DFT results

formula	space group	method	bulk modulus B_0 [GPa]
La₃Zn₂	I4/mmm	MACE-MPA-0 (machine-learned potential)	36
BaSe3	Cmcm	PET-OMat-S+D3(BJ) (machine-learned potential)	21
SrPbSO₆	P312	LDA	110
Zr₃GeO₈	Pmmm	rigid-ion Morse (force field)	268